Calculated properties

compound, symmetry, system, theory, remark, result, lab value
ZnCuAgSiTe4, "I-4, no. 82", -, DD-r²SCANH with spin-orbit coupling, -, energy by which the lowest direct gap exceeds the band gap with the DD-r2SCANH functional 0.00 eV, -
titanium tantalum carbide Ti4Ta2C5, "C2/m, no. 12", -, r2SCAN meta-GGA, -, elongation of the equilibrium crystal habit 1.01; flatness of the Wulff polyhedron 1.003; dominant facet family's share of the equilibrium crystal shape (ECS) area 65 %; ⟨γ⟩_Wulff 2.15 J/m²; E_f of a 5 nm nanoparticle -0.735 eV/atom; equilibrium crystal shape (ECS) sphericity Ψ 0.82, -
Nb4GaC2, Cmcm, (130) surface, RPBE, -, DFT-RPBE adsorption energy E_ads of O -2.066 eV, -
scandium indium sulfide ScIn3S6, "R3, no. 146", -, HSE06 hybrid DFT, -, heat of formation -1.0 eV/atom, -
hexagonal NiSe, "P6_3/mmc, no. 194", -, r²SCAN+rVV10, -, mass density 7.19 g/cm3; decomposition energy ΔE_d (compound minus competing phases) -17 meV/atom; cohesive energy E_c 4.17 eV/atom, "density = 7.2 g/cm³ (hexagonal, 298 K); NiSe (phase not stated): cohesive energy = 728 kJ/mol (heats of formation)"
Zr2Ni2Ag intermetallic, "P4/mbm, no. 127", "(001) slab, spin-restricted", r2SCAN meta-GGA, -, specific surface energy 2.0 J/m², -
InGe6Te8, R-3, (0001) surface, "learned potential, on a structure that it relaxed and DFT didn't", -, "MLIP adsorption energy of OH at the MLIP-relaxed geometry, without DFT relaxation -0.19 eV", -
Tb2Ni2Al intermetallic, "Immm, no. 71", -, r2SCAN meta-GGA, 4f moments left out, net magnetic moment μ 0.0 Bohr magnetons per atom, -
cadmium aluminum oxide CdAl4O7, "C2/c, no. 15", -, HSE06 hybrid DFT, -, theoretical minimum direct band gap 4.92 eV; theoretical SOC-corrected band gap 4.92 eV, -
potassium magnesium oxide K2Mg2O3, "P2_1/c, no. 14", -, "G0W0@r²SCAN, before the exciton", -, "theoretical QP gap E_g (G₀W₀, no e–h interaction) 5.81 eV", -
Sc4S, R-3m, -, r2SCAN meta-GGA, -, G-modulus 36 GPa; elastic modulus (E) 92 GPa, -
Zn5Te4Se, P3m1, -, HSE06 hybrid DFT, -, theoretical bandgap 1.5 eV, -